Simulation summary

compound  space group  case  theory  remark  result
wurtzite AlN  P63mc  B on Al's site next to a vacancy of Al, charge -1, spin 1, about C1 symmetry  DD-PBE0 on HSE06 geometries  -  total spin population on the Al atoms 0.01 electrons; total spin population on the B atoms -0.01 electrons; total spin population on the N atoms 2.00 electrons
amorphous InGaZnO_x (In/Ga/Zn molar ratio 1/4/1)  -  Ga atom (neighbours O at 1.87, 1.87, 1.91 and 2.01 Å; H at 1.80 Å; nearest metal In at 2.95 Å; 1.8 Å from the defect) at interstitial H (charge -1; as H on metal; nearest metals Ga at 1.8 Å, In at 1.9 Å, Ga at 2.8 Å, Ga at 3.0 Å and Zn at 3.2 Å)  HSE06 on r2SCAN geometries  such values missed their lab check; a learned potential made the glass; usually not the lowest form at this charge  quadrupole interaction constant C_Q of the ⁷¹Ga nucleus 21.4 MHz; electric-field-gradient (EFG) asymmetry η 0.08
RuAl  Pm-3m  Bi migration by the vacancy mechanism, on Al's site, paired with a vacancy of Al  optB86b-vdW on r2SCAN geometries  the same calculation in r2SCAN missed its lab check; a structure wasn't relaxed in its final electronic state; an upper bound; the vacancy wasn't relaxed in its final electronic state  activation energy for diffusion with a frozen-in vacancy concentration 2.66 eV
amorphous In-Ga-Zn oxide (In:Ga:Zn = 2:3:1)  -  Zn atom (bonded to 4 O; 3.05 Å from the defect) at an O vacancy holding two H (charge +2; as one H on metal and a hydroxyl; the missing O was bonded to 2 In and 1 Ga; nearest metals Ga at 1.8 Å, In at 2.1 Å, In at 2.5 Å, Ga at 2.9 Å and Zn at 3.1 Å)  LAK on r2SCAN geometries  such values missed their lab check; a learned potential made the glass; the sign means little, as η is near 1  nuclear quadrupole coupling constant C_Q of ⁶⁷Zn -24.9 MHz
reaction Ti(CH3CH(CH3)O)4* → Ti(CH3CH(CH3)O)3(CH3C(CH3)O)* + H* on Si-terminated C54-TiSi2(111) precovered with 13.2 H per nm²  -  surface cell area 1.82 nm²  rev-vdW-DF2  this method missed its lab check on clean surfaces' barriers; the surface itself rearranges; the layer has a lower arrangement that the search missed; the layer rearranges into a higher form than its reference, and a lower one may exist; the search may have missed a lower arrangement of the layer; may include a further rebuilding of the surface  forward activation barrier from the adsorbed reactant 1.72 eV
F-covered α-quartz SiO2(0001) (9.7 F nm⁻²) with 5.6 HF nm⁻² adsorbed  -  1.44 nm² surface cell  r2SCAN+rVV10  a rebuilt layer, which a real surface needn't reach  average Bader charge on added H atoms coordinated to 1 F 0.74 e; average H–F distance for added H with 1 bonded F neighbours 0.988 Å
diffusion of the pair of substitutional S and a vacancy on Si sites along the coincidence interface of tetragonal WSi2(110) with Ti-terminated TiN(111)  -  4:9 surface unit cells, twist angle 0.2°, in-plane strain in TiN of 1.2% and 0.4%  PBEsol  the same calculation in r2SCAN missed its lab check; an idealized interface  energy barrier to migration along [-111] 3.24 eV; Ea for in-plane migration perpendicular to [-111] 3.24 eV; lowest-direction migration energy relative to bulk 2.02 eV; migration barrier in the easiest direction minus the bulk's, plus the segregation energy 0.24 eV
GeSe2 (amorphous)  -  one CO2 molecule  transition-state theory on r2SCAN+rVV10  not checked against measurements; a learned potential made the glass; uncertain by an order of magnitude or more; a real film may be far more permeable; in some cells counted from a lower form of the glass, or the top is approximate, as no saddle converged  dilute-gas permeability at 200 °C (log10 of the value in mol/(m s Pa), median of 5 cells) -20.1; dilute-gas permeability at 400 °C (log10 of the value in mol/(m s Pa), median of 5 cells) -18.6
monoclinic hafnium oxide  -  Zr-La pair (Zr_Hf–La_Hf), net spin moment: 1 μB for charge 0, 0 μB for charge -1  HISS  the host also self-traps holes; such barriers missed their lab check, and real ones can be far lower  height of the crossing point above the initial-state minimum in the configuration coordinate diagram, hole capture at q = -1 0.00 eV; Marcus activation energy for hole capture by the defect in charge state -1 0.02 eV
gaseous NF3  -  name: nitrogen trifluoride  binary-encounter-Bethe (BEB) theory on G0W0 levels//ωB97X-D3(BJ)  not checked against measurements  total ionisation cross section σ_ion for 200 eV electrons 4.83 Å²; total ionisation cross section σ_ion for 500 eV electrons 3.26 Å²; total ionisation cross section σ_ion for 1000 eV electrons 2.10 Å²
beta-silicon nitride  P6_3/m  substitutional Pd impurity at the Si site, charge -2, spin 1, about Cs symmetry, nucleus: N with 2 Si at 1.62 to 1.64 Å and 1 Pd at 2.03 Å, 2.03 Å from the atom with the most spin, mean of 2 alike  HSE06  -  l = 1 component of the spin population in the atom's PAW sphere 0.058 electrons
aqueous cleavage of the Si-O bond of Si(OH)3-OPO(OH)2 (a cluster model of phosphosilicate glass) by F⁻ with NH4⁺  -  3 extra explicit H2O, [preassociated etchant] = 1 M, associative mechanism  B3LYP-D4/C-PCM  this method missed its lab check  Gibbs free energy increase at 25 °C between the two points that define the ωB97M-V barrier 48.5 kJ/mol
NH2/NiAl(100) (Al-terminated)  -  -  rev-vdW-DF2  -  shortest N–Al bond length between adsorbate and surface 2.00 Å; intramolecular N–H bond length of the adsorbed species 1.03 Å
amorphous Ga-Zn oxide (Ga:Zn = 1:1)  -  Ga atom (bonded to 4 O; 3.56 Å from the defect) at an O vacancy (charge 0; the missing O was bonded to 2 Ga and 1 Zn; nearest metals Ga at 1.4 Å, Zn at 1.9 Å, Ga at 2.0 Å, Ga at 3.3 Å and Ga at 3.4 Å)  r²SCAN  such values missed their lab check; a learned potential made the glass; the sign means little, as η is near 1  quadrupole interaction constant C_Q of the ⁷¹Ga nucleus 14.4 MHz; electric-field-gradient (EFG) asymmetry η 0.98
hydroxylated rutile SnO2(110) with 4.7 terminal and 4.7 bridging OH groups per nm²  -  reaction O-H* + AlMe3 → O-AlMe2* + CH4 (first ligand exchange), 1.29 nm² surface cell  r2SCAN+rVV10  other bonds change too; sensitive to the slab's thickness  transition-state interatomic distance of the H–C bond made in the reaction 1.50 Å; transition-state interatomic distance of the Al–O bond made in the reaction 1.84 Å; TS bond length of the O–H bond that is cleaved 1.17 Å; TS bond length of the Al–C bond that is cleaved 2.12 Å; νi(TS), lower bound 756 cm⁻¹
wurtzite GaN  P63mc  Ir on Ga's site, charge +1, spin 1/2, about Cs symmetry, nucleus: Ga with 4 N at 1.93 to 1.94 Å, 3.26 Å from the atom with the most spin, mean of 2 alike  HSE06  the isotropic part lacks core polarization  ⁶⁹Ga isotropic hyperfine coupling 21.5 MHz; anisotropic part (A∥ − a_iso)/2 of the ⁶⁹Ga hyperfine interaction 3.68 MHz
an O vacancy with added S near the interface of amorphous La2O3 on amorphous SiO2  -  1.8 Å into the amorphous La2O3 from interface 1  HSE06  one site in one model; its depth differs with its charge  total spin magnetic moment (q = -1) 1 Bohr magnetons; shortest interatomic distance from the S atom to a bonded neighbour, La, charge state -1 2.950 Å; IAO charge of the S atom, charge state -1 -0.60 e; largest atomic Hirshfeld spin population, on La, charge state -1 0.34 Bohr magnetons
Si–O bond scission by water in the low-k SiOCH cluster model Si(CH3)3–OH under aqueous conditions  -  3 additional explicit water molecules, pure water, direct pathway without an adduct  ωB97M-V/C-PCM//B3LYP-D4  this method missed its lab check  ΔG(separated reactants → reactant complex) at 25 °C 16.4 kJ/mol; relative free energy of the TS (Si-O formation, Si-O cleavage and 4 H transfers, separated reactants = 0, 25 °C) 161.6 kJ/mol; relative Gibbs energy of the post-reaction complex (25 °C, separated reactants as zero) 14.5 kJ/mol
fluorine substituting for oxygen in amorphous indium zinc oxide with In:Zn = 1:1  -  -  HSE06 (relaxed in HSE06)  a learned potential made the glass; not checked against measurements  RMS deviation of the O vacancy filling reaction energy from its site average (source ½F2, q = +2 unfilled and +1 filled, electron chemical potential at the CBM) 0.37 eV
La-doped, O-deficient Pca2_1 HfO2 with La on 6.25% of cation sites and O vacancies on 1.56% (charge-compensating) plus 1.56% (uncompensated) of the O sites  -  zero stress, single Hf30La2O62 SQS cell, homogeneous polarization switching with polar and spacer layers interchanged  r2SCAN+rVV10  not checked against measurements; an electronic state is unsure  polarisation switching barrier 82.6 meV per formula unit; E_reversed − E_initial (dopants fixed in place) 28.7 meV per formula unit
beta-gallium oxide  -  Zn-S pair (Zn_Ga–S_O), charge +3, on the Ga site with 6 O at 1.94 to 2.08 Å and the O site with 4 Ga at 1.87 to 2.07 Å, atom: Zn with 4 O at 1.86 to 2.23 Å and 1 S at 2.31 Å, part of the defect  PBEsol ΔSCF on r2SCAN geometries  such values missed their lab check, which had only other elements  Zn 2p XPS chemical shift vs. Zn on the Ga site (q = -1) 2.18 eV
H-terminated Si(001)-(2×1) with nonrebonded SB steps  -  reaction H(g) + H* → H2(g) (abstraction by a radical) at a surface Si atom at a step's edge, 4.73 nm² surface cell  r2SCAN+rVV10  not checked against measurements  net reaction energy including product desorption, from separated reactants to separated products -1.19 eV
zinc-blende boron phosphide  F-43m  interstitial Co, q = +1, S = 2/2, without phonon–carrier scattering, n_def = 1×10²⁰ cm⁻³  PBEsol (partly with r2SCAN force constants) + T-matrix and Boltzmann transport  the same calculation in r2SCAN missed its lab check on dopants that give free carriers; leaves out scattering by the defect's spin or reorientation; from a small supercell, whose images affect the defect strongly  defect contribution to the mean phonon scattering rate at 1.5 THz 0.16 ns⁻¹; defect contribution to the mean phonon scattering rate at 2 THz 0.57 ns⁻¹; defect contribution to the mean phonon scattering rate at 3 THz 4.5 ns⁻¹; defect contribution to the mean phonon scattering rate at 4 THz 34 ns⁻¹; defect contribution to the mean phonon scattering rate at 6 THz 140 ns⁻¹; defect contribution to the mean phonon scattering rate at 8 THz 84 ns⁻¹
rutile (titanium dioxide)  -  substitutional Ni impurity at the Ti site, net spin moment: 1 μB for charge -1, 2 μB for charge -2  HSE06  depends on the cell's size; such barriers missed their lab check, and real ones can be far lower  classical e⁻ capture barrier (CCD curve crossing, q_initial = -1) 0.43 eV; Marcus-theory energy barrier to electron capture, initial charge -1 0.46 eV
H-terminated Ge(111) (one H per surface Ge atom)  -  etch step (*Ge)SiH2(OH) + HF(g) + H2O(g) → *GeH + H2O(g) + SiH2F(OH)(g) (HF breaking the last Si-Ge back bond, with H2O as the proton's relay), 1.25 nm² surface cell  HSE06-D3(BJ)//r2SCAN+rVV10  its k-points omit Γ, so the gap may be too wide  calculated electronic gap of the starting thin slab model, counting surface states 1.82 eV; pre-reaction highest occupied energy level of the slab with respect to vacuum -5.03 eV; lowest unoccupied level of the slab relative to the vacuum level before reaction -3.21 eV; calculated E_LUMO − E_HOMO of the reacted thin slab (surface states counted, any gas product removed) 1.82 eV; E_HOMO − E_vac of the slab (after the step, any gaseous product desorbed) -4.87 eV; lowest unoccupied energy level of the slab relative to vacuum after the reaction step and removal of any gaseous product -3.05 eV
silicon carbodiimide nitride  Aea2  substitutional W impurity at the Si site  G0W0 from r2SCAN + r2SCAN relaxation energies  spin-orbit coupling matters here, and is left out; less sure for a partly filled d or f shell; a charge may not be stable; an unsure finite-size correction; the carriers may be the host's own; the host's gap may be too narrow; not converged with the cell's size; not checked against measurements  trap level Et − Ev (−2/−3) 6.23 eV; trap level Et − Ev (−3/−4) 6.46 eV
interstitial W inside the layer in free-standing monolayer WSi2N4  -  -  r2SCAN+rVV10  the same atoms are lower as another defect; not checked against measurements  binding energy of the free neutral atom to the sheet (positive if bound) -2.10 eV
hydrogen-passivated germanium (001) surface with 2×1 periodicity  -  reaction SiH4(g) + H* → SiH3* + H2(g) (exchange with a surface group; the molecule's Si atom gives one of its own H atoms to the leaving group, and takes the surface's) at a surface Sn atom next to Ge, 2.56 nm² surface cell  r2SCAN+rVV10  -  transition-state interatomic distance of the Si–Sn bond made in the reaction 3.74 Å; transition-state interatomic distance of the Si–H bond made in the reaction 2.92 Å; TS distance between the two H atoms that become bonded 1.15 Å; transition-state interatomic distance of the Si–H bond broken in the reaction, smaller of two values 1.52 Å; transition-state interatomic distance of the Si–H bond broken in the reaction, larger of two values 1.65 Å; TS bond length of the Sn–H bond that is cleaved 1.73 Å
amorphous InZnO_x (In/Zn = 5/1)  -  In atom (bonded to 5 O at 2.05 to 2.18 Å), quenched sample no. 5, free of defects  r2SCAN with semicore states  such values missed their lab check, which had only other elements; a learned potential made the glass  QCC C_Q for In-115 220 MHz
clean 4H-SiC(11-20) surface  -  C atom (in C2H6ClSi; bonded to 3 H and Si; one of 2 alike) of reacted SiMe3Cl (split into C2H6ClSi (on C and Si) and CH3 (on Si)), 0.93 nm⁻² coverage  r2SCAN ΔSCF on r2SCAN+rVV10 geometries  its lab check passed, but had no case like this; other products may be lower  C 1s core-level binding energy (CLBE, from the surface's pre-adsorption vacuum level, aligned to one measured peak) 289.96 eV; C 1s CLS relative to the substrate component 2.15 eV; initial-state contribution to the substrate-referenced carbon 1s binding-energy shift 0.61 eV; final-state (screening) contribution to the C 1s binding energy shift from the substrate line 1.54 eV
adsorbed HCOOH on Mo(321) with preadsorbed C6H6 at 1.2 per nm²  -  surface cell area 1.67 nm²  r2SCAN+rVV10//rev-vdW-DF2  the same calculation in rev-vdW-DF2 missed its lab check on clean surfaces; the clean surface's cell may differ in width  shift in adsorption energy vs. the clean surface (positive if weaker) -0.05 eV
hydroxylated wurtzite ZnO(0001) surface with 5.6 OH per nm² in bridge sites  -  C atom (in CH3; bonded to 3 H, and to Zn of the surface) of reacted AlMe3 (split into C2H6Al (on O) and CH3 (on Zn)), 0.92 nm⁻² coverage  HSE06 ΔSCF on r2SCAN+rVV10 geometries  not checked against measurements; the slab has an unscreened polarization field; other products may be lower  ΔBE(C 1s) vs. C bonded to 3 H and Al in AlMe3(g) -3.14 eV